Calculated properties

Calculations on an In atom (bonded to 5 O; 2.79 Å from the defect) at interstitial H (charge +1; as a hydroxyl; nearest metals Ga at 2.3 Å, In at 2.7 Å, In at 2.8 Å, Ga at 2.8 Å and In at 3.0 Å) in a-InGaZnO$_4$ with r²SCAN (remark: such values missed their lab check, which had only other elements; a learned potential made the glass) yield a ¹¹⁵In quadrupolar coupling constant C_Q of -136 MHz and a quadrupole asymmetry parameter η of 0.35.
With RPBE, we obtain for Ru(0001) with 1/4 ML of substitutional Mg in the topmost layer (remark: the added element's arrangement is assumed) a work function Φ of 4.31 eV.
With DD-RSH-CAM, we obtain for interstitial Ti in HfO2 (Pca21) (remark: a lower state may be missing; this method missed its lab check on levels) an emission linewidth at 300 K for electron capture by the +4 charge state of 0.75 eV.
With HSE, we obtain for substitutional Hf on the W site in freestanding 2H-WSe$_2$ monolayer (remark: such values missed their lab check) a (0/+) level relative to the valence band maximum of -0.09 eV, a (0/+) level's depth below the conduction band minimum of 2.17 eV, a Fermi-level position of the +1/0 charge-state transition, with the vacuum level as zero of -5.57 eV, a (-/0) level relative to the valence band maximum of 0.72 eV, a (-/0) level's depth below the conduction band minimum of 1.36 eV and a Fermi-level position of the 0/-1 charge-state transition, with the vacuum level as zero of -4.76 eV.